1. quartz (silica) (P3221, trigonal), B_Si-V_O associate, charge state +1: DFT (r2SCAN) (remark: such values missed their lab check; an unsure alignment) initial-state O 1s binding-energy shift from the perfect crystal (one atom 3.4 Å from the defect's centre) 0.49 eV, initial-state Si 2p binding-energy shift from the perfect crystal (one atom 3.7 Å from the defect's centre) 0.57 eV, initial-state Si 2p binding-energy shift from the perfect crystal (one atom 3.9 Å from the defect's centre) 0.98 eV, initial-state Si 2p binding-energy shift from the perfect crystal (one atom 4.1 Å from the defect's centre) 0.50 eV, initial-state O 1s binding-energy shift from the perfect crystal (one atom 4.1 Å from the defect's centre) 3.38 eV, initial-state O 1s binding-energy shift from the perfect crystal (one atom 4.7 Å from the defect's centre) 1.13 eV
2. monoclinic HfO2 (P21/c), F on O's site next to a vacancy of O, charge -1, on the O site with 4 Hf at 2.14 to 2.25 Å and the O site with 3 Hf at 2.04 to 2.14 Å: DFT (r2SCAN) (remark: such values missed their lab check) initial-state O 1s binding-energy shift from the perfect crystal (one atom 2.0 Å from the defect's centre) -0.03 eV, initial-state O 1s binding-energy shift from the perfect crystal (one atom 2.1 Å from the defect's centre) -0.13 eV, initial-state O 1s binding-energy shift from the perfect crystal (one atom 2.9 Å from the defect's centre) -0.19 eV, initial-state O 1s binding-energy shift from the perfect crystal (one atom 3.0 Å from the defect's centre) -0.39 eV, initial-state O 1s binding-energy shift from the perfect crystal (one atom 3.2 Å from the defect's centre, the lower in value of 2 sorts there) -0.35 eV, initial-state O 1s binding-energy shift from the perfect crystal (one atom 3.2 Å from the defect's centre, the higher in value of 2 sorts there) -0.18 eV